We ran rev-vdW-DF2 on the band of the rock of CH2 bonded to C and Si (the higher in wavenumber of 2 such; one mode per cell) at the reacting site after the step O-H* + Si(nPr)(OMe)3 → O-Si(nPr)(OMe)2* + MeOH on amorphous SiO2 with 4.1 OH per nm² (1.5 nm² cell) (remark: such values missed their lab check in r2SCAN+rVV10; one small patch, and a learned potential made the glass; the product may have lower forms) and found that its band position (harmonic approximation) is 796 cm^-1.
We ran r2SCAN+rVV10 on a loss peak (mostly the Ge-H stretch of GeH bonded to three Si) in the infrared difference spectrum (after less before, reacting groups only, field normal to the surface, 20 cm-1 line width) of the step Cl* + H* → HCl(g) (at neighbouring atoms of two dimers in one row (Si-Cl and Ge-H)) on otherwise adsorbate-free Si(001)(2×1) (2.4 nm² cell) (remark: the product may have lower forms) and found that its band position (harmonic approximation) is 2095 cm^-1.